First-principles data

Within r2SCAN+rVV10, (In, P) co-doped rutile TiO2 with 1 In and 1 P on Ti sites in 16 formula units (lowest-energy configuration in the search, zero-stress geometry, symmetry Cm) (remark: not checked against measurements) is found to have an ECoN(P) of 4.9, a greatest distance of any P atom from its ideal site of 0.36 Å, an average length of the bonds to indium of 2.118 Å, a shortest bond distance involving indium of 2.086 Å, an ECoN(In) of 6 and a greatest distance of any In atom from its ideal site of 0.07 Å.